Computed values

crystal & symmetry & theory & remark & formation energy referenced to the Amm2 phases of CoPtNi₃Al₃ and RuPtNi₃Al₃ [meV atom⁻¹] \\
\hline
orthorhombic Al₆CoNi₆Pt₂Ru & Imm2 & vdW-DF2 & doubtful: it includes the strain energy of another functional's geometry & 1.793 \\